Formula	Space group	Case	Theory	Remark	Result
α-Al$_2$O$_3$ (0001), clean surface	-	etch step Cl2(g) → Cl (on 1 Al) + Cl (on 1 O), with the surface's O-Al formed (Cl2 breaking its Cl-Cl bond), surface unit cell of 1.37 nm²	rev-vdW-DF2//r²SCAN+rVV10	not checked against measurements	activation energy referenced to the starting configuration of the path 0.41 eV; transition state energy with respect to the separated reactants -0.23 eV; transition-state energy relative to the final state, E$_{TS}$ − E$_{FS}$ 0.53 eV
monoclinic HfO2	P21/c	Ca on Hf's site next to interstitial Cu, in its lowest form at each charge	DD-r²SCAN	the supercell may bias an open shell's anisotropy; not checked against measurements	strain derivative of the formation energy in charge state 0 under tensile biaxial strain in the (001) plane -229 meV/%; dE_f/dε (uniaxial stress ∥ [100], tensile ε > 0, q = 0) -135 meV/%
disilicon dinitride oxide	Cmc2$_1$, no. 36	Al dopant on a Si site next to an Al dopant on a Si site, lowest formation energy configuration for each q	r2SCAN meta-GGA	not checked against measurements	V$_{rel}$ (q = -1, E$_F$ = VBM) 15.3 Å^3; defect relaxation volume in charge state -1 at E$_F$ = E$_{CBM}$ 4.7 Å^3
O vacancy decorated with 2 F atoms in the interfacial region of orthorhombic Hf$_{0.5}$Zr$_{0.5}$O$_2$(100) on amorphous SiO$_2$	-	within non-crystalline SiO$_2$, 1.9 Å from interface no. 1	HSE06 hybrid DFT	one site in one model; not checked against measurements	passivation energy E$_{pass}$ (F$_2$-molecule reference, negative = exothermic) at midgap Fermi level of orthorhombic Hf$_{0.5}$Zr$_{0.5}$O$_2$ -7.40 eV; passivation reaction energy (negative if exothermic) from 2 HF, releasing H2 (Fermi level at mid-gap of orthorhombic Hf0.5Zr0.5O2) -1.59 eV